{"compound": "bare Co(0001)", "system": "surface Co atom (bonded to 9 Co, and to 3 C of the adsorbate; 0.3 Å above the adsorbate-free surface's top heavy atom) beside intact adsorbed hexafluorobutadiene, coverage 1.19 per nm²", "method": "PBEsol ΔSCF on r²SCAN+rVV10 geometries", "remark": "its lab check passed, but had no case like this; about the mean of a spin-split line", "Co 2p3/2 BE shift from the substrate signal [eV]": 0.12}
{"compound": "clean CoSi2(111) surface with Si–Co–Si trilayer termination", "system": "surface Co atom (bonded to 7 Si, and to 2 C of the adsorbate; 0.4 Å below the adsorbate-free surface's top heavy atom) beside intact adsorbed CpH, adsorption density 0.91 nm⁻²", "method": "PBEsol ΔSCF on r²SCAN+rVV10 geometries", "remark": "its lab check passed, but had no case like this", "Co 2p3/2 BE shift from the substrate signal [eV]": -0.08}
{"compound": "clean C54 TiSi2(001) surface", "system": "Co atom (bonded to 7 C, and to Si and Ti of the surface) of intact adsorbed CoCp(CO)2, adsorption density 0.64 nm⁻²", "method": "PBEsol ΔSCF on r²SCAN+rVV10 geometries", "remark": "not checked against measurements; the thin slab distorts; the surface is metastable, as it has a lower form; at best metastable, as a reacted form is lower; a bond of the surface opens; less sure for a transition metal in a compound", "core-level Co 2p3/2 binding-energy shift (relative to Co bonded to 7 C in gaseous CoCp(CO)2, after adding the adsorbate-free surface's work function) [eV]": -3.20}